monoclinic zirconia, pair made of Ga on the Zr site and Si on the Zr site, charge 0, spin 1/2, about C1 symmetry, nucleus: Zr with 7 O at 2.06 to 2.22 Å, 2.22 Å from the atom with the most spin | DFT-HSE06 (remark: a lower, rearranged state exists) | CQ(⁹¹Zr) -46.8 MHz | asymmetry parameter η 0.41 | atomic spin population (Voronoi partitioning) -0.013 electrons | s contribution to the site's PAW-sphere spin magnetisation -0.002 electrons | p contribution to the site's PAW-sphere spin magnetisation -0.001 electrons | d-projected spin magnetization within the atom's PAW sphere -0.008 electrons